Calculated properties

Within optB88-vdW//rev-vdW-DF2, the reaction CH2N* → CH2* + N* on Co/Si-terminated CoSi(100) (remark: not checked against measurements) is found to have a reaction energy with each species adsorbed separately of 0.38 eV.
tetragonal (P42/nmc) HfO2 co-doped with 3.12 at.% Sc and 3.12 at.% Ta (cation basis) (stress-free, Hf30ScTaO64 SQS supercell, one configuration) was studied in DFT-LDA (remark: not checked against measurements), where its shortest pseudocubic lattice parameter equals 4.999 Å, its middle pseudocubic lattice parameter equals 5.001 Å and its largest pseudocubic lattice parameter equals 5.101 Å.
the fourth intermediate in the aqueous cleavage of the Si-N bond of Si(NH2)3-NHSi(OH)3 (a cluster model of silicon nitride) by OH⁻ (3 further explicit waters, etchant at 1 mol/L, associative path; at this point: adduct) was studied in B3LYP-D4/C-PCM, where its Si–N(leaving group) distance equals 2.025 Å, its Si–O bond distance (new bond) equals 1.615 Å and its ∠(new bond, bond to LG) equals 93 °.
near-interfacial V_O defect with one H atom added, a-Al2O3 on a-InGa3Zn2O8 (in the amorphous InGa3Zn2O8, 1.1 Å away from interface 1) was studied in HISS (remark: one site in one model; a lower structure may be missing; the passivant doesn't stay bonded at the defect; includes a wider rearrangement of the stack; not checked against measurements), where its Eb(H) at constant q = +2 (vs. free H atom, Eb > 0 means bound) equals 1.67 eV.
Ta_i in tetragonal lead titanate (μi = μi(pure element) for every species) was studied in rev-vdW-DF2 with HSE06 band edges (remark: a lower state may be missing; an unsure finite-size correction; the guest may have taken a host atom's site; not checked against measurements), where its formation energy ΔEf with the Fermi level at the center of the bandgap equals -0.66 eV and its most stable charge state with the Fermi level at midgap equals 5 e.
Within LC-ωPBE-D3(BJ)/SMD//B3LYP-D4 with no outer waters and a literature proton hydration energy, the acid dissociation [Fe(C2H6O7P2)(OH)(H2O)3] ⇌ [Fe(C2H5O7P2)(OH)(H2O)3]⁻ + H⁺ in water (ligand, in any protonation state: 1-hydroxyethane-1,1-diphosphonate) (remark: the same calculation in ωB97M-V/SMD missed its lab check; the method's mean absolute error on like measurements is 4.1 log units) is found to have a pKa (25 °C) of 3.4.
The reaction [C5H14NSi]* + Ta(NMe2)5 → NMe2* + [C5H14NSi]Ta(NMe2)4* (Ta(NMe2)5 = pentakis(dimethylamido)tantalum) at a full inhibitor layer of (dimethylamino)trimethylsilane (bound by SiMe3(NMe2) → SiC5H14N* + ½ H2; 2.0 per nm²) on bare W(110) (1.48 nm² cell, gas at 10 Pa) was studied in transition-state theory on rev-vdW-DF2//r²SCAN+rVV10 (remark: not checked against measurements; from a constrained structure, not a true saddle; with estimated vibrations), where its log10 of the forward rate constant from the adsorbed state (s⁻¹) at 250 °C equals -33.6.
Within CCSD(T)//ωB97X-D3(BJ), the gas-phase DEA reaction SbOCl2 + e⁻ → SbOCl⁻ + Cl (remark: not checked against measurements) is found to have a reaction threshold energy from thermochemistry at 0 K of -0.31 eV.